formula & symmetry & functional & Curie Weiss temperature [K] \\
\hline
Y8Ru & P-62m & DFT (r2SCAN) & -15 \\
monoclinic BaSrRhO3 & C2/m & DFT (r2SCAN) & 360 \\
triclinic C22H24CuN4O4 & P-1 & r2SCAN+rVV10 & -0.16 \\
orthorhombic Sc5CoGa2 & Pbam & DFT (r2SCAN) & 258 \\